Calculations on CH3C(CH)C(CH2)(CH3)O adsorbed on Ru(0001) with rev-vdW-DF2 yield an adsorbate net charge from Bader charge analysis of -1.11 e, a work function change upon adsorption at one adsorbate per 1.02 nm² of -1.04 eV and a harmonic ν_max of the adsorbate of 3023 cm^-1.
Calculations on MoHBr3 adsorbed on Mo(110) with rev-vdW-DF2 (remark: some starts fell apart, so it may be short-lived) yield an adsorbate net charge from Bader charge analysis of -1.45 e, a work function change upon adsorption at one adsorbate per 1.12 nm² of -0.50 eV and a harmonic ν_max of the adsorbate of 1375 cm^-1.